With DFT-r2SCAN, we obtain for Mn2O5P (space group C2/c) a volume of 11.4 Å³/atom.
With r²SCAN+U, we obtain for rutile magnesium fluoride (space group P42/mnm) a net magnetic moment μ of 0.00 Bohr magnetons per atom.
Calculations on Zr2Sr2N2S3 (space group C2/m) with DFT-r2SCAN yield a compression modulus of 79 GPa.
Calculations on Zn2CuRu (111) (space group Fm-3m) with DFT-r2SCAN yield a vacuum work function of 4.58 eV.
Calculations on Zr2GaMn2YN6 (space group Cm) with DFT-HSE06 yield an average altermagnetic spin splitting (HSE06) of 0.049 eV.
Calculations on ordered SrFeAs1.5P0.5 (space group Pm) with DFT-r2SCAN yield a formation enthalpy of -0.79 eV/atom.
With DFT-r2SCAN, we obtain for ordered Ba0.5Sr0.5In2 (space group Imm2) a net magnetic moment μ of 0.00 Bohr magnetons per atom.
With DFT-PBEsol, we obtain for Sn2Pd13Co2Hf3 (001) (space group C2/m) a surface energy per unit area of 1.61 J/m².